Task: estimate the DFT-PBE result for GaAlP2 (space group R3m).
Answer: mean atomic volume 20.9 Å3/atom

Q: What does DFT-PBEsol give for In<sub>2</sub>AlGaN<sub>2</sub>As<sub>2</sub> (space group Fmm2, orthorhombic)?
A: The mean atomic volume is 18.3 Å3/atom.